DFT results

Q: What does r²SCAN give for H at the Σ5 (310)[001] symmetric tilt grain boundary in fcc Rh (substituting for Rh 1.3 Å from the boundary plane, one solute atom per 0.91 nm²) (remark: this method missed its lab check; the solute relaxes over 1 Å off that site)?
A: The segregation energy relative to an interstitial site in bulk Rh (negative = favorable segregation) is 0.79 eV.